Calculated properties

Task: estimate the rVV10 result for tetragonal thallous fluoride (TlF) in P4/nmm (pressurized to 2 GPa).
Answer: lowest optical phonon at the zone centre (negative if imaginary) 42.20 cm⁻¹

Task: estimate the hybrid DFT (HSE06) result for hexagonal NbZrSiC in P-6m2.
Answer: lowest optical phonon at the zone centre (negative if imaginary) 103.4 cm⁻¹

Q: What does DFT-PBEsol give for orthorhombic Y2La2O4TeSe in Amm2 (ε_biax = +2% in the (001) plane)?
A: The lowest optical phonon at the zone centre (negative if imaginary) is 47.40 cm⁻¹, the mean electronic relative permittivity is 6.752 and the long-wavelength refractive index (mean over directions) is 2.599.

Q: What does DFT-PBEsol give for cubic EuAgMgCa in F-43m (remark: not the ground state)?
A: The lowest optical phonon at the zone centre (negative if imaginary) is 62.87 cm⁻¹.

Task: estimate the DFT-PBEsol result for tetragonal Rh3Nb2Mn in P4/mmm (remark: not the ground state).
Answer: lowest optical phonon at the zone centre (negative if imaginary) 91.06 cm⁻¹

Q: What does DFT-PBEsol give for tetragonal NiWZr2 in P4/mmm?
A: The lowest optical phonon at the zone centre (negative if imaginary) is 112.3 cm⁻¹.

Q: What does DFT (r2SCAN) give for Fr2NaTl3Cl6 in Amm2?
A: The lowest optical phonon at the zone centre (negative if imaginary) is -104.8 cm⁻¹, the mean electronic relative permittivity is 3.013 and the long-wavelength refractive index (mean over directions) is 1.736.

Task: estimate the DFT-PBEsol result for orthorhombic Ga3NPAs in Imm2 (in the Al3NPAs lattice).
Answer: lowest optical phonon at the zone centre (negative if imaginary) 68.53 cm⁻¹

Task: estimate the DFT (r2SCAN) result for GeTiO4 in Cc (-2% biaxial strain in the (100) plane).
Answer: lowest optical phonon at the zone centre (negative if imaginary) 26.69 cm⁻¹

Q: What does DFT (r2SCAN) give for InAl3N4 in P3m1?
A: The lowest optical phonon at the zone centre (negative if imaginary) is 98.72 cm⁻¹, the mean lattice thermal conductivity at 300 K is 97.35 W/(m K), the lattice thermal conductivity across the c axis at 300 K is 124.0 W/(m K), the lattice thermal conductivity along the c axis at 300 K is 43.99 W/(m K) and the mean lattice thermal conductivity at 300 K with a single isotope of each element is 97.94 W/(m K).

Task: estimate the DFT-PBEsol result for Mg4Cu2In in R-3m.
Answer: lowest optical phonon at the zone centre (negative if imaginary) 81.30 cm⁻¹

Q: What does DFT-PBEsol give for monoclinic Bi2Ni in C2/m (uniaxial strain ∥ [001]: +1.6%)?
A: The lowest optical phonon at the zone centre (negative if imaginary) is 53.97 cm⁻¹.

Q: What does HSE06+D3 give for monoclinic ZrHfS3Se in Pm (under uniaxial strain of +2% in the [001] direction, other dimensions fixed)?
A: The lowest optical phonon at the zone centre (negative if imaginary) is 61.22 cm⁻¹.

Task: estimate the DFT-PBEsol result for InZnGa6 in P4/mmm.
Answer: lowest optical phonon at the zone centre (negative if imaginary) -34.21 cm⁻¹

Task: estimate the DFT-PBEsol result for RbCdSbBr3Cl3 in P1 (-1.6% uniaxial strain along [100]).
Answer: lowest optical phonon at the zone centre (negative if imaginary) 25.56 cm⁻¹, mean electronic relative permittivity 3.477 and long-wavelength refractive index (mean over directions) 1.865

Task: estimate the DFT (r2SCAN) result for Cd5Se3Te2 in R3m (-0.75% uniaxial strain along [0001]).
Answer: lowest optical phonon at the zone centre (negative if imaginary) 21.13 cm⁻¹

Task: estimate the DFT-PBEsol result for rhombohedral Ga3In2Sb5 in R3m.
Answer: lowest optical phonon at the zone centre (negative if imaginary) 26.90 cm⁻¹, mean lattice thermal conductivity at 300 K 8.851 W/(m K), lattice thermal conductivity across the c axis at 300 K 9.734 W/(m K) and mean lattice thermal conductivity at 300 K with a single isotope of each element 8.940 W/(m K)

Task: estimate the DFT (r2SCAN) result for tetragonal Mg4CdO5 in I-4m2 (shear strain of +4.5% between the [001] and [100] directions).
Answer: lowest optical phonon at the zone centre (negative if imaginary) 78.91 cm⁻¹, mean electronic relative permittivity 3.253 and long-wavelength refractive index (mean over directions) 1.804

Task: estimate the DFT-PBEsol result for orthorhombic Mg2PN3 in Cmc21 (ε_biax = +1% in the (100) plane).
Answer: lowest optical phonon at the zone centre (negative if imaginary) 224.2 cm⁻¹, mean electronic relative permittivity 4.316 and long-wavelength refractive index (mean over directions) 2.077

Q: What does rigid-ion Morse (force field) give for rutile GeO2 in P42/mnm (+1.8% shear strain between [001] and [100])?
A: The lowest optical phonon at the zone centre (negative if imaginary) is 216.1 cm⁻¹.

Task: estimate the hybrid DFT (HSE06) result for monoclinic Zn3CdS3Te in Cm.
Answer: lowest optical phonon at the zone centre (negative if imaginary) 35.96 cm⁻¹

Task: estimate the DFT (r2SCAN) result for zinc-blende mercuric selenide (ε_biax = -1% in the (111) plane).
Answer: lowest optical phonon at the zone centre (negative if imaginary) 118.5 cm⁻¹

Q: What does PET-OMAD-S+D3(BJ) (machine-learned potential) give for LuInN2 in I41/amd?
A: The lowest optical phonon at the zone centre (negative if imaginary) is 135.2 cm⁻¹, the mean lattice thermal conductivity at 300 K is 6.154 W/(m K), the lattice thermal conductivity across the c axis at 300 K is 5.665 W/(m K), the lattice thermal conductivity along the c axis at 300 K is 7.133 W/(m K) and the mean lattice thermal conductivity at 300 K with a single isotope of each element is 6.159 W/(m K).

Task: estimate the DFT-PBEsol result for tetragonal In3P2Sb in I-4m2 (remark: doubtful: the k-mesh, or the interpolation on it, may be too coarse).
Answer: lowest optical phonon at the zone centre (negative if imaginary) 38.96 cm⁻¹